Computed values

Bi2PrK3Se6 (space group C2/m) by r2SCAN+rVV10 => a-axis hole effective mass 0.69 m_0, hole effective mass along b 0.71 m_0